Calculated properties

Within DFT-r2SCAN, the (11-20) surface of TaCoNiSi3 (R3m) (5.8 Å film) is found to have a calculated band gap of 0.00 eV.
Al₃Ga₃PAs₅ (R3, No. 146) was studied in DFT-PBEsol, where its hole mass (harmonic mean over directions) equals 0.203 m_e and its median energy of the optical transitions equals 3.974 eV.